Computed values

Crystal, Symmetry, Case, Functional, Remark, Result
bulk solid LaCl3, P63/m, etch reaction LaCl3(s) + 2 CH3SH(g) → LaCl(SCH3)2(g) + 2 HCl(g), r2SCAN+rVV10, -, energy change of the overall reaction per etched atom 5.19 eV
bare Rh(111), -, "Si atom (in Cl3Si; bonded to 3 Cl, and to 2 Rh of the surface) of the adsorbed product of the step SiCl4 → SiCl3* + Cl*, coverage 1.01 per nm²", r2SCAN ΔSCF on r2SCAN+rVV10 geometries, "its lab check passed, but had no case like this; the product may have lower forms", "Si 2p3/2 binding energy (referenced to the Fermi level, calibrated to one measured line) 101.45 eV"
ZnO, P6_3mc, "wurtzite phase, tensile loading in the [0001] direction under 8 GPa constant confining pressure, remaining stresses relaxed, stress and strain measured from the hydrostatically compressed state", r2SCAN, -, d(Zn–O) of the most stretched bond at tensile strain ε = 12.5% 1.994 Å; d(Zn–O) of the most stretched bond at tensile strain ε = 15% 2.020 Å; d(Zn–O) of the most stretched bond at tensile strain ε = 17.5% 2.053 Å; d(Zn–O) of the most stretched bond at tensile strain ε = 20% 2.103 Å; d(Zn–O) of the most stretched bond at tensile strain ε = 22.5% 2.189 Å; d(Zn–O) of the most stretched bond at tensile strain ε = 23.8% 2.253 Å
one oxygen atom introduced into the amorphous Hf41Si11N48 structure, -, "averaged over supercells, no ZPE correction", PBEsol on rescaled r2SCAN geometries, "not checked against measurements; an unconverged hop may be higher; the glass itself settled at a saddle, which makes this unsure; for H in metallic glasses such barriers are mostly above the measured ones; a learned potential made the glass", "activation energy of permeability (per atom, from triplet-state O2 gas) -2.46 eV"
monoclinic HfO2, -, "Ag at an interstitial site (Ag_i), charge +2, spin 1/2, about Ci symmetry, nucleus: Ag with 4 O at 2.07 Å and 2 Hf at 2.59 Å, part of the defect and with the most spin", DD-PBE0 on HSE06 geometries, -, Voronoi spin population of the atom 0.402 electrons
clean Ge(001)-2×1, -, "band of the Si-C stretch of CH3 bonded to Si (mixed with the wag of SiH2 bonded to C and Ge; one mode per cell) at the reacting site after the step SiH3CH3(g) → SiH2CH3* + H* (at the two atoms of one dimer (bare Ge and bare Ge)), 2.6 nm² cell", PBEsol, not checked against measurements; the product may have lower forms, IR band intensity per simulation cell (electric field along the surface normal) 9.8 km/mol
In-Ga-O in the amorphous phase (In:Ga at. ratio 1:5), -, "Ga atom (with a share of the trapped electrons; neighbours O at 1.94, 1.98, 2.04 and 2.10 Å; nearest metal Ga at 2.55 Å; 1.72 Å from the defect) at an O vacancy (charge 0; the missing O was bonded to 3 Ga; nearest metals Ga at 1.4 Å, Ga at 1.7 Å, Ga at 2.8 Å, Ga at 3.1 Å and Ga at 3.3 Å)", LAK ΔSCF on r2SCAN geometries, not checked against measurements; a learned potential made the glass; includes a lasting rearrangement of the glass, ΔBE(Ga 2p) relative to the Ga mean in the defect-free film -0.26 eV
"Zn_5 on H-terminated Si(100)-(2×1), one H per dimer atom", -, no reaction with the surface, r2SCAN+rVV10, this method missed its lab check, "heaped or upright form energy, taken relative to the flat-lying form -0.17 eV"
adsorbate-free RuAl(110), -, "ordered monolayer of the phosphonic acid C12H11O3P (R-PO(OH)2 → RPO3H* + ½ H2, R = biphenyl-4-yl), areal density 3.19 nm⁻², 2-molecule supercell", rev-vdW-DF2, this kind of calculation missed its lab check; r2SCAN+rVV10's magnetism here may be an artefact; such changes were mostly too negative, Φ_coated − Φ_uncoated -1.68 eV
organosilicate glass (SiCOH) with one methyl group to three Si (modelled as Si30C10O55H30), -, "reaction Si-O + HBr → Si-Br + H-O of one molecule with one Si-O bond, at one 1.62 Å bond picked as typical, with the attacked Si bonded to 4 O, and the leaving O to 2 Si at an angle of 137° to the bond, with the molecule beside it, before it reacts", r2SCAN+rVV10, the glass is a bond-switching model, Bader charge on the attacked Si atom 3.27 e; atoms-in-molecules (AIM) net charge of the leaving oxygen -1.64 e; Bader charge of the bromine from the molecule -0.23 e; QTAIM charge of the transferred H atom 0.23 e
InP, F-43m, "interstitial Li at the P core of the 30° Shockley partial, Burgers vector 1/6⟨112⟩, line along ⟨110⟩, glide plane (111), core structure: glide set, with its core atoms paired along the line, one defect per 16.7 Å of line", r2SCAN, -, "nearest-neighbor distance of Li at the dislocation core, charge state +1 2.53 Å; Löwdin Q(Li), core site, charge state +1 0.74 e; distance r from the core center, most stable site, charge state +1 5.8 Å; ΔV/V (Voronoi) of its most favorable site in the clean core (q = +1) 1.7 %"
amorphous InGaZnO4 of low density (5.24 g/cm³), -, "O atom (neighbours Zn at 1.92 Å (which has 4 O), In at 2.07 Å (4 O), In at 2.12 Å (4 O); 1.87 Å from the defect) at an O vacancy (charge +2; the missing O was bonded to 1 In, 1 Ga and 1 Zn; nearest metals Zn at 1.8 Å, In at 2.3 Å, Ga at 2.5 Å, Ga at 3.5 Å and In at 4.0 Å)", HSE06 ΔSCF on r2SCAN geometries, "not checked against measurements; a learned potential made the glass; includes a lasting rearrangement of the glass; without the cell's charged background, about 0.2 eV higher per unit of positive charge", ΔBE(O 1s) relative to the O mean in the defect-free film 0.29 eV
β-Si3N4, P6_3/m, "Hf substitutional on Si next to a Si antisite on the N site (Hf_Si–Si_N), charge 0, spin 1/2, on the N site with 3 Si at a mean 1.74 Å, about C1 symmetry, nucleus: Hf with 4 N at 2.02 to 2.83 Å, part of the defect, 2.68 Å from the atom with the most spin", r2SCAN on HSE06 geometries, the isotropic part lacks core polarization, ¹⁷⁷Hf Fermi contact hyperfine interaction 12.4 MHz; ¹⁷⁷Hf dipolar HFC A_dip (A∥ = A_iso + 2A_dip) 11.9 MHz
excess W atom in non-crystalline GeSe, -, "lowest-energy site per supercell, averaged over supercells", DD-PBE0 on r2SCAN geometries, not checked against measurements; a learned potential made the glass, (+3/+1) charge transition level above the VBM 0.32 eV; (+1/0) charge transition level above the VBM 0.60 eV
GaAlAs2 (P-4m2) with Zn on 12.5% of the Al sites (1.4×10²¹ cm⁻³), -, "ordered alloy, periodic array of neutral dopants, at the undoped r2SCAN lattice, no spin-orbit coupling", LAK on r2SCAN geometries, not checked against measurements, "Ec(Γ) − E_CBM in the undoped host 0.142 eV; doping-induced shift of the Γ valley relative to the conduction band edge -0.016 eV; energy of the electron valley a fraction 0.94 from Γ toward M, referenced to the CBM, undoped host 0.247 eV; Δ(E_valley − E_CBM) on doping for the conduction valley at fraction 0.94 from Γ toward M 0.042 eV"
Ta(CH3)3Cl2(ads) → Ta(CH3)2Cl2(ads) + CH3(ads) on the Al-terminated (110) surface of Al3Ta at a CH3CH(CH2)CH3 precoverage of 3.6 nm⁻², -, surface cell area 1.4 nm², RPBE//rev-vdW-DF2, it binds differently on the clean surface; DFT didn't follow the whole path; the clean surface's value is doubtful, "coverage-induced shift of the transition-state energy from its clean-surface value, both relative to the gas phase 1.42 eV"
short-circuited Pt(111)/wurtzite Al0.67Sc0.33N(0001)/Pt(111) capacitor, -, "8 cation planes thick, ordered alloy with zigzag chains of the rarer cation, fcc Pt strained to fit the film, abrupt single-domain model, polarized from bottom to top, with one added H atom in the layer of cation plane 2 from the bottom, one per 55 Å², neutral cell", PBEsol on r2SCAN+rVV10 geometries, not checked against measurements, raw formation energy of an added H atom with respect to H2 at 0 K 0.17 eV
Ga-Zn-O in the amorphous phase (Ga:Zn at. ratio 2:1), -, "O atom (bonded to 3 Ga at 1.84 to 1.95 Å) (the higher in coupling of 2 such), pristine, quenched model 4", r2SCAN with semicore states, such values missed their lab check; a learned potential made the glass, oxygen-17 quadrupolar coupling C_Q 6.21 MHz
amorphous In-Ga-Zn oxide (In:Ga:Zn = 10:1:1), -, "In atom (bonded to 5 O; 2.72 Å from the defect) at an O vacancy holding two H (charge +2; as one H on metal and a hydroxyl; the missing O was bonded to 2 In and 1 Ga; nearest metals Ga at 1.8 Å, In at 2.0 Å, In at 2.3 Å, In at 3.2 Å and In at 3.5 Å)", r2SCAN, "not checked against measurements; a learned potential made the glass; without the cell's charged background, about 0.2 eV higher per unit of positive charge; with the core hole its sign may differ", "ΔEB(In 1s, initial state) with respect to the pristine-film In average 0.25 eV; initial-state ΔBE(In 1s) vs. the same atom without the defect 0.40 eV"
excess Co atom in non-crystalline Zn2SiO4, -, Fermi level in the centre of the gap, PBEsol on r2SCAN geometries, not checked against measurements; a learned potential made the glass, ground-state charge state 2 e
2H-WSe2, -, "Ti substitutional on W (Ti_W), total magnetic moment 1 μB for q = -1 and 0 μB for q = -2", r2SCAN, an unsure charge correction, "ΔQ (-1/-2) 0.68 amu^½ Å; largest atom displacement on changing charge state, -1/-2 0.02 Å"
ZrAl3, I4/mmm, "D0₂₃ structure, (010)[100] shear, all other stresses relaxed", r2SCAN, -, strain perpendicular to the slip plane at a shear strain of 21% 5.1 %; strain perpendicular to the slip plane at a shear strain of 24.5% 7.0 %; strain perpendicular to the slip plane at a shear strain of 28% 9.0 %; strain perpendicular to the slip plane at a shear strain of 29.8% 10.0 %; strain perpendicular to the slip plane at a shear strain of 31.5% 11.1 %
tetragonal GeO2, -, "Tc substitutional on Ge (Tc_Ge), total magnetic moment 1 μB for q = +2 and 2 μB for q = +1", HSE06, such values missed their lab check, emission linewidth at 0 K for electron capture by the +2 charge state 0.57 eV
polar orthorhombic (Pca21) Hf0.5Zr0.5O2, -, "clamped to the polar phase's (011) plane at -1% biaxial strain, in its own lowest orientation, one quasi-random Hf16Zr16O64 cell", r2SCAN+rVV10, -, mean net Bader charge of Hf 2.73 e; mean net Bader charge of Zr 2.69 e; mean net Bader charge of O -1.35 e